First-principles data

## GaInP2 (Cm, monoclinic)
optB88-vdW results
remark: doubtful: it includes the strain energy of another functional's geometry
ΔH_f: -0.3 eV/atom